Calculated properties

- Cs5As2At (space group I4/mcm): r2SCAN+rVV10 volume 47.0 Å3/atom
- Al1 Nb2 Pt9 (space group No. 123): DFT-r2SCAN electric field gradient Vzz at Nb 2.05 ×10²¹ V/m², asymmetry parameter η of the Nb EFG tensor 0.00, modulus of the niobium nuclear quadrupole coupling e²Qq/h 15.9 MHz, max. NQR freq. (Nb) 2.65 MHz, electric field gradient Vzz at Al 0.26 ×10²¹ V/m², asymmetry parameter η of the Al EFG tensor 0.00
- La2Rh3Al9 (space group C2/c): DFT-r2SCAN resistivity × MFP, worst axis 37.6 ×10⁻¹⁶ Ω m²
- Ce1 Cl2 Ge1 Nd1 (space group No. 156): r2SCAN+rVV10 E_f -1.92 eV/atom